At the r2SCAN meta-GGA level, LaTi2Zn9 (R-3m) shows a modulus of elasticity in shear of 61.6 GPa, a Young modulus of 153 GPa, a Poisson's coefficient ν of 0.24, a ρ of 7.02 g/cm³, a hydrostatic bulk modulus of 97.0 GPa and an elastic anisotropy (universal index) of 0.03.